Crystal; Symmetry; Theory; Remark; Result
SrTh₃N₄(011̄8) slab; R3̄m, No. 166; r2SCAN; -; work function Φ 2.22 eV
ZrNbC₂; R3̄m, No. 166; r2SCAN; -; enthalpy of formation -0.84 eV/atom
Ir2Be2Zn; I4/mmm; a learned potential, on a structure that the potential relaxed and DFT didn't; -; "volume of the MLFF-optimized structure without DFT optimization 11.72 Å³/atom; E_f (MLIP energy and geometry, not DFT-relaxed) -0.223 eV/atom; ΔE_MLIP vs. competing phases (MLIP-relaxed, not DFT-relaxed) 282 meV per atom"
FER-type zeolite silicon dioxide; Immm, No. 71; r2SCAN (on a learned potential's structures, which DFT didn't relax again where its forces were small, with any size correction from that potential's own relaxations); here with no correction for the supercell's size; copper interstitial migration energy along the most favorable pathway 1.19 eV